O3ReSr [C2/m]
functional: r2SCAN + SOC
VB spin splitting: 0.00 meV
k-linear spin-splitting coefficient of the valence band: 0.00 eV Å
spin splitting ΔCB: 0.00 meV
conduction-band spin-splitting coefficient α: 0.00 eV Å